compound & space group & method & result \\
\hline
tetragonal Cs$_2$AgF$_6$ & I4/mmm, tetragonal & r2SCAN meta-GGA & shortest Ag–F bond length 1.93 Å; shortest Cs–F bond length 3.14 Å \\
triclinic TlV$_4$O$_{10}$ & P-1, triclinic & r2SCAN+U & shortest V–O bond length 1.59 Å; shortest Tl–O bond length 2.90 Å \\